DFT results

formula  symmetry  method  remark  alloy formation enthalpy from the I4/mmm parent compounds TaW6 and NbW6 [meV/atom]
orthorhombic TaNbW12  Cmmm  LDA (VWN)  doubtful: it includes the strain energy of another functional's geometry  0.187